DFT results

We ran DFT-PBEsol on Sr substituting for K in KCoO2 (Cmme) (1 in 8) (remark: doubtful) and found that its theoretical widest gap near the Fermi level is 0.348 eV and its theoretical gap between filled and empty levels is 0.000 eV.
When tungsten-site tantalum (Ta_{W}) in TiWO5 (Cc, #9) (1 in 4) is calculated with DFT-PBEsol, the theoretical widest gap near the Fermi level is 1.992 eV and the theoretical gap between filled and empty levels is 0.000 eV.
We ran HSE06@PBE on Hf substituting for Ge in SnGeO4 (Cmmm) (1 in 4) and found that its theoretical widest gap near the Fermi level is 3.100 eV and its theoretical gap between filled and empty levels is 3.100 eV.
When tin-site indium (In_{Sn}) (site 1 of 4) in Sn4Ge2SeTe5 (P3m1, #156) (1 in 12) is calculated with r²SCANh, the theoretical widest gap near the Fermi level is 0.202 eV and the theoretical gap between filled and empty levels is 0.000 eV.
We ran DFT-PBEsol on ordered ZnGa1.5Al0.5O4 (R-3m, #166) and found that its theoretical widest gap near the Fermi level is 2.786 eV and its theoretical gap between filled and empty levels is 2.786 eV.
We ran PBE0@PBE on chlorine-site iodine (I_{Cl}) in thallium chloride (Fm-3m, #225) (1 in 16) and found that its theoretical widest gap near the Fermi level is 3.936 eV and its theoretical gap between filled and empty levels is 3.936 eV. When undoped TlCl (Pm-3m) is measured, the band gap is 3.22 eV (indirect).
We ran DFT-PBEsol on indium-site tin (Sn_{In}) (site 2 of 2) in In2GaP3 (P3m1, #156) (1 in 8) and found that its theoretical widest gap near the Fermi level is 0.515 eV and its theoretical gap between filled and empty levels is 0.000 eV.
We ran GFN1-xTB (tight binding) on a neutral carbon-site vacancy (V_{C}) in silicon carbide (I-4m2, #119) (under -1.2% of biaxial strain in the (001) plane, 32-atom cell) (remark: doubtful) and found that its theoretical widest gap near the Fermi level is 1.069 eV. Experiment gives undoped SiC (phase not stated) a band gap of 2.9 eV.
When platinum-site copper (Cu_{Pt}) in Cs2PtC2 (P-3m1, #164) (1 in 6) is calculated with LAK, the theoretical widest gap near the Fermi level is 1.106 eV and the theoretical gap between filled and empty levels is 0.000 eV.
When ε-iron monosilicide is calculated with mBJ, the theoretical widest gap near the Fermi level is 0.370 eV and the theoretical gap between filled and empty levels is 0.370 eV. Experiment gives it a band gap of 0.05 eV (B20, at low temperature, approximate).
We ran PBE+D3 on aluminum-site silicon (Si_{Al}) (site 2 of 2) in InAl2N3 (Cmc21, #36) (1 in 8) and found that its theoretical widest gap near the Fermi level is 1.603 eV and its theoretical gap between filled and empty levels is 0.000 eV.
We ran mBJ on InAlO3 (R3c, #161) and found that its theoretical widest gap near the Fermi level is 4.273 eV and its theoretical gap between filled and empty levels is 4.273 eV.
When In3Ga4AlP8 (Pm) is calculated with DFT-PBE, the theoretical widest gap near the Fermi level is 1.006 eV and the theoretical gap between filled and empty levels is 1.006 eV.
We ran HSE06@PBE on a neutral Se-on-S antisite (site 2 of 3) in Cd3ZnS3Se (P3m1) (32-atom cell) and found that its theoretical widest gap near the Fermi level is 1.950 eV and its theoretical gap between filled and empty levels is 1.950 eV.
We ran HSE06@PBE on chlorine-site selenium (Se_{Cl}) (2-fold site) in hafnium tetrachloride (P-1, #2) (1 in 24) and found that its theoretical widest gap near the Fermi level is 2.482 eV, its theoretical gap between filled and empty levels is 1.940 eV, its net spin moment of the cell is 1 μB and its largest spin moment on one atom is 0.352 μB.
We ran AM05 on Al substituting for Zn (site 3 of 3) in Zn3In2O6 (R3m) (11.1% Al) and found that its theoretical widest gap near the Fermi level is 0.784 eV and its theoretical gap between filled and empty levels is 0.000 eV. Experiment gives undoped Zn3In2O6 (lamellar, wurtzite-type ZnO slabs interspersed with InO3 lamella, R-3m) a band gap of 2.6 eV.